DFT results

With r2SCAN meta-GGA, we obtain for WCo2Ni (space group I4/mmm) a lowest zone-center optical phonon frequency (negative if imaginary) of 163.9 cm-1.

Calculations on KAg3ZrSe4 (potassium silver zirconium selenide) (space group P-43m, cubic) (uniaxial [110] strain of +0.8%) with HISS yield a lowest zone-center optical phonon frequency (negative if imaginary) of 39.39 cm-1.

Calculations on Al4RhNi (space group I422) with DFT (PBEsol) yield a lowest zone-center optical phonon frequency (negative if imaginary) of 158.0 cm-1, a ρph(300 K) in the ab plane of 12.69 μΩ-cm, a c-axis resistivity due to electron-phonon scattering at 300 K of 30.32 μΩ-cm, an electron-phonon coupling strength λ of 0.713 and an electron mean free path at 300 K of 6.508 nm.

With DFT (PBEsol), we obtain for TiCuAl4 intermetallic (space group Cmmm, orthorhombic) a lowest zone-center optical phonon frequency (negative if imaginary) of 52.31 cm-1.